* ScHgRbF₆ [P312]: DFT-r2SCAN formation energy -3.1 eV/atom
* Au₂MoMg [P4/mmm]: DFT (LDA) formation energy -0.1 eV/atom